First-principles data

Compound	Symmetry	Case	Functional	Remark	Result
NaAuC2	C2/m	-	HSE06 hybrid DFT	-	computed band-gap energy 1.78 eV
tetragonal SrMgPdGe2	I-4m2	-	PET-MAD-S 1.6 (machine-learned potential)	without LO-TO splitting	maximum zone-center phonon frequency (no LO-TO splitting) 274 cm^-1
trigonal In2AlN3	P3m1	-1% uniaxial strain along [0001]	GGA-PBEsol	-	energy difference ΔE with respect to the unstrained lattice 1.228 meV/atom; applied uniaxial stress (σ > 0 for tension) -2.653 GPa
orthorhombic La3Y3Hg3Mg2Al	Imm2	-	MACE-MPA-0 (machine-learned potential)	-	B_0 47 GPa
SnSiO4	I-4	at 5 GPa	rigid-ion Morse (force field)	doubtful: it relaxed to a cell whose proportions differ from the given one's by over 8%	volume per atom 13.6 Å3/atom
GaAl4N5	Immm	-1.5% uniaxial strain along [010]	r2SCAN meta-GGA	-	volume per atom 8.4 Å3/atom
hexagonal MgY2B6	P6/mmm	-	PET-MAD-S 1.6 (machine-learned potential)	-	single-crystal elastic constant C44 102.1 GPa; Poisson's ratio (Voigt–Reuss–Hill average) 0.166; polycrystalline longitudinal elastic wave velocity v_l 8.199 km s⁻¹; polycrystalline transverse sound velocity 5.190 km s⁻¹; Debye temperature from elastic constants 755.8 K
CaZn3O4	P-4m2	-	MACE-MPA-0+D3(BJ) (machine-learned potential)	-	G_Hill 21.44 GPa; VRH-averaged elastic modulus E 60.30 GPa; single-crystal elastic constant C11 172.9 GPa; single-crystal elastic constant C12 68.55 GPa; single-crystal elastic constant C13 97.82 GPa; single-crystal elastic constant C33 109.4 GPa